[binary-encounter-Bethe (BEB) theory on Hartree-Fock orbitals with an ωB97M-V threshold] gaseous Ge(OAc)2, name: bis(acetato)germanium (remark: not checked against measurements): electron-impact ionization rate coefficient (Maxwellian electrons, kT = 2 eV) = 2.4e-16 m³/s, electron-impact ionization rate coefficient (Maxwellian electrons, kT = 3 eV) = 2.1e-15 m³/s, electron-impact ionization rate coefficient (Maxwellian electrons, kT = 5 eV) = 1.5e-14 m³/s, electron-impact ionization rate coefficient (Maxwellian electrons, kT = 10 eV) = 9.1e-14 m³/s
[binary-encounter-Bethe (BEB) theory on Hartree-Fock orbitals with an ωB97M-V threshold] gaseous AlEt2, name: diethylaluminium (remark: not checked against measurements): electron-impact ionization rate coefficient (Maxwellian electrons, kT = 2 eV) = 1.1e-15 m³/s, electron-impact ionization rate coefficient (Maxwellian electrons, kT = 3 eV) = 5.6e-15 m³/s, electron-impact ionization rate coefficient (Maxwellian electrons, kT = 5 eV) = 2.7e-14 m³/s, electron-impact ionization rate coefficient (Maxwellian electrons, kT = 10 eV) = 1.2e-13 m³/s
[binary-encounter-Bethe (BEB) theory on Hartree-Fock orbitals with an ωB97M-V threshold] gaseous PtMe2, name: dimethylplatinum (remark: not checked against measurements; Hartree-Fock's electronic state may differ from DFT's): electron-impact ionization rate coefficient (Maxwellian electrons, kT = 2 eV) = 5.1e-16 m³/s, electron-impact ionization rate coefficient (Maxwellian electrons, kT = 3 eV) = 3.5e-15 m³/s, electron-impact ionization rate coefficient (Maxwellian electrons, kT = 5 eV) = 2e-14 m³/s, electron-impact ionization rate coefficient (Maxwellian electrons, kT = 10 eV) = 9.6e-14 m³/s
[binary-encounter-Bethe (BEB) theory on Hartree-Fock orbitals with an ωB97M-V threshold] gaseous EtCp, name: ethylcyclopentadienyl radical (remark: not checked against measurements; its ionization threshold is unsure): electron-impact ionization rate coefficient (Maxwellian electrons, kT = 2 eV) = 6.1e-16 m³/s, electron-impact ionization rate coefficient (Maxwellian electrons, kT = 3 eV) = 3.9e-15 m³/s, electron-impact ionization rate coefficient (Maxwellian electrons, kT = 5 eV) = 2.2e-14 m³/s, electron-impact ionization rate coefficient (Maxwellian electrons, kT = 10 eV) = 1.1e-13 m³/s
[binary-encounter-Bethe (BEB) theory on Hartree-Fock orbitals with an ωB97M-V threshold] gaseous Hf(NMe2)(OH)2, name: (dimethylamido)dihydroxohafnium (remark: not checked against measurements; Hartree-Fock's electronic state may differ from DFT's): electron-impact ionization rate coefficient (Maxwellian electrons, kT = 2 eV) = 1.3e-15 m³/s, electron-impact ionization rate coefficient (Maxwellian electrons, kT = 3 eV) = 6.1e-15 m³/s, electron-impact ionization rate coefficient (Maxwellian electrons, kT = 5 eV) = 2.7e-14 m³/s, electron-impact ionization rate coefficient (Maxwellian electrons, kT = 10 eV) = 1.2e-13 m³/s
[binary-encounter-Bethe (BEB) theory on Hartree-Fock orbitals with an ωB97M-V threshold] gaseous GeH2(NH3), name: amminedihydridogermanium (remark: not checked against measurements): electron-impact ionization rate coefficient (Maxwellian electrons, kT = 2 eV) = 8.8e-16 m³/s, electron-impact ionization rate coefficient (Maxwellian electrons, kT = 3 eV) = 4.7e-15 m³/s, electron-impact ionization rate coefficient (Maxwellian electrons, kT = 5 eV) = 2.1e-14 m³/s, electron-impact ionization rate coefficient (Maxwellian electrons, kT = 10 eV) = 7.9e-14 m³/s
[binary-encounter-Bethe (BEB) theory on Hartree-Fock orbitals with an ωB97M-V threshold] gaseous ZnH(NMe2), name: (dimethylamido)hydridozinc (remark: not checked against measurements): electron-impact ionization rate coefficient (Maxwellian electrons, kT = 2 eV) = 5.3e-16 m³/s, electron-impact ionization rate coefficient (Maxwellian electrons, kT = 3 eV) = 3.1e-15 m³/s, electron-impact ionization rate coefficient (Maxwellian electrons, kT = 5 eV) = 1.7e-14 m³/s, electron-impact ionization rate coefficient (Maxwellian electrons, kT = 10 eV) = 7.9e-14 m³/s
[binary-encounter-Bethe (BEB) theory on Hartree-Fock orbitals with an ωB97M-V threshold] gaseous Si(iPr)F2, name: difluoro(isopropyl)silicon (remark: not checked against measurements): electron-impact ionization rate coefficient (Maxwellian electrons, kT = 2 eV) = 2.5e-16 m³/s, electron-impact ionization rate coefficient (Maxwellian electrons, kT = 3 eV) = 1.8e-15 m³/s, electron-impact ionization rate coefficient (Maxwellian electrons, kT = 5 eV) = 1.2e-14 m³/s, electron-impact ionization rate coefficient (Maxwellian electrons, kT = 10 eV) = 7e-14 m³/s
[binary-encounter-Bethe (BEB) theory on Hartree-Fock orbitals with an ωB97M-V threshold] gaseous SnH2, name: tin dihydride (remark: not checked against measurements): electron-impact ionization rate coefficient (Maxwellian electrons, kT = 2 eV) = 4.8e-16 m³/s, electron-impact ionization rate coefficient (Maxwellian electrons, kT = 3 eV) = 3e-15 m³/s, electron-impact ionization rate coefficient (Maxwellian electrons, kT = 5 eV) = 1.5e-14 m³/s, electron-impact ionization rate coefficient (Maxwellian electrons, kT = 10 eV) = 5.8e-14 m³/s
[binary-encounter-Bethe (BEB) theory on Hartree-Fock orbitals with an ωB97M-V threshold] gaseous BBr3(SMe2), name: tribromo(dimethyl sulfide)boron (remark: not checked against measurements): electron-impact ionization rate coefficient (Maxwellian electrons, kT = 2 eV) = 6.9e-16 m³/s, electron-impact ionization rate coefficient (Maxwellian electrons, kT = 3 eV) = 5.6e-15 m³/s, electron-impact ionization rate coefficient (Maxwellian electrons, kT = 5 eV) = 3.5e-14 m³/s, electron-impact ionization rate coefficient (Maxwellian electrons, kT = 10 eV) = 1.7e-13 m³/s
[binary-encounter-Bethe (BEB) theory on Hartree-Fock orbitals with an ωB97M-V threshold] gaseous In(SH), name: (sulfanyl)indium (remark: not checked against measurements): electron-impact ionization rate coefficient (Maxwellian electrons, kT = 2 eV) = 6.7e-16 m³/s, electron-impact ionization rate coefficient (Maxwellian electrons, kT = 3 eV) = 4.1e-15 m³/s, electron-impact ionization rate coefficient (Maxwellian electrons, kT = 5 eV) = 2e-14 m³/s, electron-impact ionization rate coefficient (Maxwellian electrons, kT = 10 eV) = 8e-14 m³/s
[binary-encounter-Bethe (BEB) theory on Hartree-Fock orbitals with an ωB97M-V threshold] gaseous GaMe2(NH3), name: amminedimethylgallium (remark: not checked against measurements): electron-impact ionization rate coefficient (Maxwellian electrons, kT = 2 eV) = 1.4e-15 m³/s, electron-impact ionization rate coefficient (Maxwellian electrons, kT = 3 eV) = 6.2e-15 m³/s, electron-impact ionization rate coefficient (Maxwellian electrons, kT = 5 eV) = 2.6e-14 m³/s, electron-impact ionization rate coefficient (Maxwellian electrons, kT = 10 eV) = 1e-13 m³/s
[binary-encounter-Bethe (BEB) theory on Hartree-Fock orbitals with an ωB97M-V threshold] gaseous Te(vinyl)Cl, name: chloro(vinyl)tellurium (remark: not checked against measurements): electron-impact ionization rate coefficient (Maxwellian electrons, kT = 2 eV) = 6.8e-16 m³/s, electron-impact ionization rate coefficient (Maxwellian electrons, kT = 3 eV) = 4.3e-15 m³/s, electron-impact ionization rate coefficient (Maxwellian electrons, kT = 5 eV) = 2.3e-14 m³/s, electron-impact ionization rate coefficient (Maxwellian electrons, kT = 10 eV) = 1e-13 m³/s
[binary-encounter-Bethe (BEB) theory on Hartree-Fock orbitals with an ωB97M-V threshold] gaseous Sn(OAc), name: (acetato)tin (remark: not checked against measurements): electron-impact ionization rate coefficient (Maxwellian electrons, kT = 2 eV) = 1.1e-15 m³/s, electron-impact ionization rate coefficient (Maxwellian electrons, kT = 3 eV) = 5.1e-15 m³/s, electron-impact ionization rate coefficient (Maxwellian electrons, kT = 5 eV) = 2.2e-14 m³/s, electron-impact ionization rate coefficient (Maxwellian electrons, kT = 10 eV) = 8.6e-14 m³/s
[binary-encounter-Bethe (BEB) theory on Hartree-Fock orbitals with an ωB97M-V threshold] gaseous HfCp2F2, name: bis(cyclopentadienyl)difluorohafnium (remark: not checked against measurements; Hartree-Fock's electronic state may differ from DFT's): electron-impact ionization rate coefficient (Maxwellian electrons, kT = 2 eV) = 7.3e-16 m³/s, electron-impact ionization rate coefficient (Maxwellian electrons, kT = 3 eV) = 5.2e-15 m³/s, electron-impact ionization rate coefficient (Maxwellian electrons, kT = 5 eV) = 3.1e-14 m³/s, electron-impact ionization rate coefficient (Maxwellian electrons, kT = 10 eV) = 1.6e-13 m³/s
[binary-encounter-Bethe (BEB) theory on Hartree-Fock orbitals with an ωB97M-V threshold] gaseous GeCl2(NHMe2), name: dichloro(dimethylamine)germanium (remark: not checked against measurements): electron-impact ionization rate coefficient (Maxwellian electrons, kT = 2 eV) = 5.1e-16 m³/s, electron-impact ionization rate coefficient (Maxwellian electrons, kT = 3 eV) = 3.9e-15 m³/s, electron-impact ionization rate coefficient (Maxwellian electrons, kT = 5 eV) = 2.5e-14 m³/s, electron-impact ionization rate coefficient (Maxwellian electrons, kT = 10 eV) = 1.2e-13 m³/s
[binary-encounter-Bethe (BEB) theory on Hartree-Fock orbitals with an ωB97M-V threshold] gaseous PS2, name: phosphorus disulfide (remark: not checked against measurements; its ionization threshold is unsure): electron-impact ionization rate coefficient (Maxwellian electrons, kT = 2 eV) = 3.9e-16 m³/s, electron-impact ionization rate coefficient (Maxwellian electrons, kT = 3 eV) = 3e-15 m³/s, electron-impact ionization rate coefficient (Maxwellian electrons, kT = 5 eV) = 1.8e-14 m³/s, electron-impact ionization rate coefficient (Maxwellian electrons, kT = 10 eV) = 8.3e-14 m³/s
[binary-encounter-Bethe (BEB) theory on Hartree-Fock orbitals with an ωB97M-V threshold] gaseous RuH2F, name: fluorodihydridoruthenium (remark: not checked against measurements; Hartree-Fock's electronic state may differ from DFT's; a species has a lower, rearranged form): electron-impact ionization rate coefficient (Maxwellian electrons, kT = 2 eV) = 1.8e-16 m³/s, electron-impact ionization rate coefficient (Maxwellian electrons, kT = 3 eV) = 1.4e-15 m³/s, electron-impact ionization rate coefficient (Maxwellian electrons, kT = 5 eV) = 9.2e-15 m³/s, electron-impact ionization rate coefficient (Maxwellian electrons, kT = 10 eV) = 4.8e-14 m³/s
[binary-encounter-Bethe (BEB) theory on Hartree-Fock orbitals with an ωB97M-V threshold] gaseous S3, name: trisulfur (remark: not checked against measurements): electron-impact ionization rate coefficient (Maxwellian electrons, kT = 2 eV) = 4.3e-16 m³/s, electron-impact ionization rate coefficient (Maxwellian electrons, kT = 3 eV) = 3.2e-15 m³/s, electron-impact ionization rate coefficient (Maxwellian electrons, kT = 5 eV) = 1.8e-14 m³/s, electron-impact ionization rate coefficient (Maxwellian electrons, kT = 10 eV) = 8.5e-14 m³/s
[binary-encounter-Bethe (BEB) theory on Hartree-Fock orbitals with an ωB97M-V threshold] gaseous Co(OAc)2, name: bis(acetato)cobalt (remark: not checked against measurements; its ionization threshold is unsure; Hartree-Fock's electronic state may differ from DFT's): electron-impact ionization rate coefficient (Maxwellian electrons, kT = 2 eV) = 1.9e-16 m³/s, electron-impact ionization rate coefficient (Maxwellian electrons, kT = 3 eV) = 1.8e-15 m³/s, electron-impact ionization rate coefficient (Maxwellian electrons, kT = 5 eV) = 1.4e-14 m³/s, electron-impact ionization rate coefficient (Maxwellian electrons, kT = 10 eV) = 8.6e-14 m³/s
[binary-encounter-Bethe (BEB) theory on Hartree-Fock orbitals with an ωB97M-V threshold] gaseous Mn(CO)5, name: pentacarbonylmanganese (remark: not checked against measurements; its ionization threshold is unsure; Hartree-Fock's electronic state may differ from DFT's): electron-impact ionization rate coefficient (Maxwellian electrons, kT = 2 eV) = 3.4e-16 m³/s, electron-impact ionization rate coefficient (Maxwellian electrons, kT = 3 eV) = 2.1e-15 m³/s, electron-impact ionization rate coefficient (Maxwellian electrons, kT = 5 eV) = 1.3e-14 m³/s, electron-impact ionization rate coefficient (Maxwellian electrons, kT = 10 eV) = 7.5e-14 m³/s
[binary-encounter-Bethe (BEB) theory on Hartree-Fock orbitals with an ωB97M-V threshold] gaseous AlCl(NiPr2), name: chloro(diisopropylamido)aluminium (remark: not checked against measurements): electron-impact ionization rate coefficient (Maxwellian electrons, kT = 2 eV) = 7.4e-16 m³/s, electron-impact ionization rate coefficient (Maxwellian electrons, kT = 3 eV) = 5.1e-15 m³/s, electron-impact ionization rate coefficient (Maxwellian electrons, kT = 5 eV) = 3.1e-14 m³/s, electron-impact ionization rate coefficient (Maxwellian electrons, kT = 10 eV) = 1.6e-13 m³/s
[binary-encounter-Bethe (BEB) theory on Hartree-Fock orbitals with an ωB97M-V threshold] gaseous MoCl2Br3, name: tribromodichloromolybdenum (remark: not checked against measurements; its ionization threshold is unsure; Hartree-Fock's electronic state may differ from DFT's): electron-impact ionization rate coefficient (Maxwellian electrons, kT = 2 eV) = 4.6e-16 m³/s, electron-impact ionization rate coefficient (Maxwellian electrons, kT = 3 eV) = 4.2e-15 m³/s, electron-impact ionization rate coefficient (Maxwellian electrons, kT = 5 eV) = 2.9e-14 m³/s, electron-impact ionization rate coefficient (Maxwellian electrons, kT = 10 eV) = 1.5e-13 m³/s
[binary-encounter-Bethe (BEB) theory on Hartree-Fock orbitals with an ωB97M-V threshold] gaseous TaF5(AsH3), name: (arsine)pentafluorotantalum (remark: not checked against measurements; Hartree-Fock's electronic state may differ from DFT's): electron-impact ionization rate coefficient (Maxwellian electrons, kT = 2 eV) = 5.9e-17 m³/s, electron-impact ionization rate coefficient (Maxwellian electrons, kT = 3 eV) = 7.4e-16 m³/s, electron-impact ionization rate coefficient (Maxwellian electrons, kT = 5 eV) = 7.2e-15 m³/s, electron-impact ionization rate coefficient (Maxwellian electrons, kT = 10 eV) = 5.3e-14 m³/s